First-principles data

Within HSE12s, the (10-10) face of trigonal PdNiSn2 in P-3m1, no. 164 (13.9 Å thick film) is found to have a mean density of states in a window of roughly ±0.2 eV centred on E_F of 0.413 states/eV per atom. Within SOGGA11, Ga substituting for Cd (site 1 of 2) in MgCd3Te4 in Pmm2 (1 in 12) (remark: doubtful: it includes the strain energy of another functional's geometry) is found to have a substitution energy of 1.31 eV.